{"formula": "gas-phase reaction [Sc(SMe)3]2 → 2 Sc(SMe)3", "xc": "a collision-limit estimate on PBE0-D3(BJ)", "remark": "not checked against measurements", "log10 of an upper bound on the high-pressure rate constant in s⁻¹ (200 °C)": -9.3, "log10 of an upper bound on the high-pressure rate constant in s⁻¹ (300 °C)": -4.0, "log10 of an upper bound on the high-pressure rate constant in s⁻¹ (400 °C)": -0.3}
{"formula": "the gas-phase reaction Ru(dmp)2 → Ru(dmp) + dmp", "case": "dmp: 3-dimethylaminopropyl", "xc": "a collision-limit estimate on ωB97M-V//PBE0-D3(BJ)", "remark": "not checked against measurements; unsure, as CCSD(T) disagrees; a ground state's spin is unsure", "log10 of an upper bound on the high-pressure rate constant in s⁻¹ (200 °C)": -18.7, "log10 of an upper bound on the high-pressure rate constant in s⁻¹ (300 °C)": -11.5, "log10 of an upper bound on the high-pressure rate constant in s⁻¹ (400 °C)": -6.4}
{"formula": "gas-phase reaction [Sn(NMe2)2]2 → 2 Sn(NMe2)2", "xc": "a collision-limit estimate on r2SCAN-D4//PBE0-D3(BJ)", "remark": "not checked against measurements", "log10 of an upper bound on the high-pressure rate constant in s⁻¹ (200 °C)": 6.7, "log10 of an upper bound on the high-pressure rate constant in s⁻¹ (300 °C)": 9.0, "log10 of an upper bound on the high-pressure rate constant in s⁻¹ (400 °C)": 10.6}
{"formula": "gas-phase reaction SbMe2(iBu) → SbMe2 + iBu", "xc": "a collision-limit estimate on ωB97M(2)//PBE0-D3(BJ)", "remark": "not checked against measurements", "log10 of an upper bound on the high-pressure rate constant in s⁻¹ (200 °C)": -7.4, "log10 of an upper bound on the high-pressure rate constant in s⁻¹ (300 °C)": -2.6, "log10 of an upper bound on the high-pressure rate constant in s⁻¹ (400 °C)": 0.7}
{"formula": "the gas-phase reaction BCl2(NHMe) → BCl2 + NHMe", "xc": "a collision-limit estimate on CCSD(T)//PBE0-D3(BJ)", "remark": "not checked against measurements", "log10 of an upper bound on the high-pressure rate constant in s⁻¹ (200 °C)": -40.7, "log10 of an upper bound on the high-pressure rate constant in s⁻¹ (300 °C)": -30.2, "log10 of an upper bound on the high-pressure rate constant in s⁻¹ (400 °C)": -22.9}
{"formula": "the gas-phase reaction ZnMe(CF3) → Zn(CF3) + Me", "xc": "a collision-limit estimate on r2SCAN-D4//PBE0-D3(BJ)", "remark": "not checked against measurements", "log10 of an upper bound on the high-pressure rate constant in s⁻¹ (200 °C)": -13.9, "log10 of an upper bound on the high-pressure rate constant in s⁻¹ (300 °C)": -8.3, "log10 of an upper bound on the high-pressure rate constant in s⁻¹ (400 °C)": -4.4}
{"formula": "gas-phase reaction IrCp(C2H4)(CO) → IrCp(C2H4) + CO", "xc": "a collision-limit estimate on ωB97M-V//PBE0-D3(BJ)", "remark": "not checked against measurements", "log10 of an upper bound on the high-pressure rate constant in s⁻¹ (200 °C)": -8.2, "log10 of an upper bound on the high-pressure rate constant in s⁻¹ (300 °C)": -3.6, "log10 of an upper bound on the high-pressure rate constant in s⁻¹ (400 °C)": -0.4}
{"formula": "the gas-phase reaction IrCp(CO)(PMe3) → IrCp(PMe3) + CO", "xc": "a collision-limit estimate on CCSD(T)//PBE0-D3(BJ)", "remark": "not checked against measurements", "log10 of an upper bound on the high-pressure rate constant in s⁻¹ (200 °C)": -14.7, "log10 of an upper bound on the high-pressure rate constant in s⁻¹ (300 °C)": -8.9, "log10 of an upper bound on the high-pressure rate constant in s⁻¹ (400 °C)": -4.8}
{"formula": "gas-phase reaction Al(acnac)3 → Al(acnac)2 + acnac", "case": "acnac: 4-methylamino-3-penten-2-onato", "xc": "a collision-limit estimate on PBE0-D3(BJ)", "remark": "not checked against measurements", "log10 of an upper bound on the high-pressure rate constant in s⁻¹ (200 °C)": -18.6, "log10 of an upper bound on the high-pressure rate constant in s⁻¹ (300 °C)": -11.4, "log10 of an upper bound on the high-pressure rate constant in s⁻¹ (400 °C)": -6.4}
{"formula": "gas-phase reaction Al(GeH3)Cl2 → AlCl2 + GeH3", "xc": "a collision-limit estimate on ωB97M(2)//PBE0-D3(BJ)", "remark": "not checked against measurements", "log10 of an upper bound on the high-pressure rate constant in s⁻¹ (200 °C)": -14.8, "log10 of an upper bound on the high-pressure rate constant in s⁻¹ (300 °C)": -9.2, "log10 of an upper bound on the high-pressure rate constant in s⁻¹ (400 °C)": -5.3}
{"formula": "the gas-phase reaction [Ti(CF3)4]2 → 2 Ti(CF3)4", "xc": "a collision-limit estimate on PBE0-D3(BJ)", "remark": "not checked against measurements; the functionals disagree widely; a species has a lower, rearranged form; at the collision or kT/h limit", "log10 of an upper bound on the high-pressure rate constant in s⁻¹ (300 °C)": 13.1, "log10 of an upper bound on the high-pressure rate constant in s⁻¹ (400 °C)": 13.1}
{"formula": "gas-phase reaction SeH(OH) → SeH + OH", "xc": "a collision-limit estimate on ωB97M(2)//PBE0-D3(BJ)", "remark": "not checked against measurements", "log10 of an upper bound on the high-pressure rate constant in s⁻¹ (200 °C)": -12.3, "log10 of an upper bound on the high-pressure rate constant in s⁻¹ (300 °C)": -7.2, "log10 of an upper bound on the high-pressure rate constant in s⁻¹ (400 °C)": -3.7}
{"formula": "the gas-phase reaction Zr(SH)4 → Zr(SH)3 + SH", "xc": "a collision-limit estimate on ωB97M-V//PBE0-D3(BJ)", "remark": "not checked against measurements", "log10 of an upper bound on the high-pressure rate constant in s⁻¹ (200 °C)": -22.1, "log10 of an upper bound on the high-pressure rate constant in s⁻¹ (300 °C)": -15.0, "log10 of an upper bound on the high-pressure rate constant in s⁻¹ (400 °C)": -10.0}
{"formula": "gas-phase reaction MoCl4(OH) → MoCl3(OH) + Cl", "xc": "a collision-limit estimate on ωB97M(2)//PBE0-D3(BJ)", "remark": "not checked against measurements", "log10 of an upper bound on the high-pressure rate constant in s⁻¹ (200 °C)": -7.2, "log10 of an upper bound on the high-pressure rate constant in s⁻¹ (300 °C)": -3.0, "log10 of an upper bound on the high-pressure rate constant in s⁻¹ (400 °C)": 0.0}
{"formula": "gas-phase reaction InMe2Br → InMe2 + Br", "xc": "a collision-limit estimate on ωB97M(2)//PBE0-D3(BJ)", "remark": "not checked against measurements", "log10 of an upper bound on the high-pressure rate constant in s⁻¹ (200 °C)": -24.3, "log10 of an upper bound on the high-pressure rate constant in s⁻¹ (300 °C)": -17.1, "log10 of an upper bound on the high-pressure rate constant in s⁻¹ (400 °C)": -12.0}
{"formula": "gas-phase reaction Ti(SiMe3)(NMe2)3 → Ti(NMe2)3 + SiMe3", "xc": "a collision-limit estimate on PBE0-D3(BJ)", "remark": "not checked against measurements", "log10 of an upper bound on the high-pressure rate constant in s⁻¹ (200 °C)": -4.6, "log10 of an upper bound on the high-pressure rate constant in s⁻¹ (300 °C)": -0.3, "log10 of an upper bound on the high-pressure rate constant in s⁻¹ (400 °C)": 2.6}